Computed values

TiRuCN [P3m1]
functional: PBEsol
energy of formation: -0.3 eV/atom

Hf2CN [R3m]
functional: PBEsol
energy of formation: -1.0 eV/atom

trigonal Pb₂SnS₂Se [P3̄m1]
functional: SCAN
remark: doubtful: it includes the strain energy of another functional's geometry
energy of formation: -0.5 eV/atom

rhombohedral indium triphosphide [R3̄m]
functional: PBE+rVV10L
energy of formation: -0.1 eV/atom

tetragonal ordered Zr₀.₅Hf₀.₅C [P4/mmm]
functional: LDA
energy of formation: -1.0 eV/atom

tetragonal KLiTe [P4/nmm]
functional: LDA
energy of formation: -1.1 eV/atom

tetragonal ordered Sc₀.₅Al₀.₅N [P4/nmm]
functional: SCAN
remark: doubtful: it includes the strain energy of another functional's geometry
energy of formation: -1.8 eV/atom

tetragonal TaWGe₄ [P4/mmm]
functional: MACE-MPA-0 (machine-learned potential)
energy of formation: -0.1 eV/atom